Computed values

Q: What does r²SCAN give for GeNi3S2Se2 (#5)?
A: The density of states within about 0.4 eV of the Fermi level is 0.771 states/eV per atom.